| compound | space group | theory | remark | formation energy [eV/atom] |
|---|---|---|---|---|
| ZnK₂Cs₂As₂ | R3̄m, rhombohedral | TPSS | doubtful: it includes the strain energy of another functional's geometry | -0.44 |
| ScLiSTe | Cc, monoclinic | vdW-DF3-opt1 | - | -1.36 |
| AlAgGeO₄ | I4̄, tetragonal | DFT (r2SCAN) | - | -1.96 |
| Ag₂CaSiSTe₃ | Cm, monoclinic | MACE-MPA-0 (machine-learned potential) | - | -0.53 |